At the SCC-DFTB (tight binding) level, 4H-carbon (-0.8% uniaxial strain along [0001]) shows a calculated lowest direct bandgap of 6.761 eV. When unstrained C (diamond, Fd-3m) is measured, the smallest direct gap is 7.3 eV (298 K). At the PBE0@PBE level, ordered Sn₀.₂₅Si₀.₇₅O₂ [#5] shows a calculated lowest direct bandgap of 6.294 eV.